Calculated properties

We ran DFT (PBE) on AlTaO4 [Cmmm] ([100], [001] shear strain component = +3.6%) and found that its lowest q = 0 optical phonon frequency ν_opt (minus sign if imaginary) is 92.84 cm^-1.
When AgPbAs [P42/mmc] (at 3 GPa) is calculated with SevenNet-l3i5 (machine-learned potential), the lowest q = 0 optical phonon frequency ν_opt (minus sign if imaginary) is -50.36 cm^-1.
We ran DFT (PBE) on YTaO4 [P-4m2] and found that its lowest q = 0 optical phonon frequency ν_opt (minus sign if imaginary) is -176.8 cm^-1.
We ran PET-MAD-S 1.6 (machine-learned potential) on ScAl3B2N6 [P3m1] and found that its lowest q = 0 optical phonon frequency ν_opt (minus sign if imaginary) is -74.49 cm^-1.
When In6NP5 [C222] is calculated with SevenNet-0 (machine-learned potential), the lowest q = 0 optical phonon frequency ν_opt (minus sign if imaginary) is 58.01 cm^-1.
We ran EAM (force field) on Mo2PtAg [Pmm2] and found that its lowest q = 0 optical phonon frequency ν_opt (minus sign if imaginary) is 52.79 cm^-1.
We ran DFT (LDA) on HgZnS2 [P3m1] and found that its lowest q = 0 optical phonon frequency ν_opt (minus sign if imaginary) is 29.34 cm^-1.
We ran PET-MAD-S 1.6 (machine-learned potential) on SrAg2Si2 [I4/mmm] (+1% biaxial strain parallel to (001)) and found that its lowest q = 0 optical phonon frequency ν_opt (minus sign if imaginary) is 84.60 cm^-1.
When Hg2SeTe [P-4m2] (-4.5% [001] uniaxial strain) is calculated with Stillinger-Weber (force field), the lowest q = 0 optical phonon frequency ν_opt (minus sign if imaginary) is 57.95 cm^-1.
We ran DFT (PBEsol) on LuPd4P2 [P42/mnm] and found that its lowest q = 0 optical phonon frequency ν_opt (minus sign if imaginary) is 42.95 cm^-1.
When C [Fd-3m] (+1% biaxial strain in the (001) plane) is calculated with GFN1-xTB (tight binding), the lowest q = 0 optical phonon frequency ν_opt (minus sign if imaginary) is 1298 cm^-1.
We ran PET-OMAD-S+D3(BJ) (machine-learned potential) on PbGeP2 [P3m1] and found that its lowest q = 0 optical phonon frequency ν_opt (minus sign if imaginary) is 30.50 cm^-1.